First-principles data

[r2SCAN+rVV10] Cs2NaGeSb2 (Ibam): lightness in the CIE L*a*b* color space = 64, redness (a*) = -1, color parameter b* = -2, C* (CIELAB color) = 3